LDA gives monoclinic Nb₂InScO₈ (space group P2, #3) a mixing energy relative to InNbO₄ and ScNbO₄ in the P2/c structure of 4.829 meV per atom.